Simulation summary

Compound & Space group & Case & Functional & Remark & Result \\
\hline
Si$_5$C$_3$Ge$_2$ & I$\bar{4}$m2 & under biaxial strain of -1.6% in the (001) plane & r2SCAN-L & doubtful & strain energy 3.984 meV atom⁻¹ \\
In$_2$C & P6$_3$/mmc & - & PBEsol+D3(BJ) & - & formation enthalpy 0.78 eV/atom \\
KAl$_2$NbO$_6$ & C2/m & - & MACE-MPA-0 (machine-learned potential) & - & lowest optical-branch frequency at the BZ center (negative for an imaginary mode) -116.6 1/cm \\
Ta$_5$Ge & P2/m & - & HSE06 & - & volume 17.5 Å3/atom \\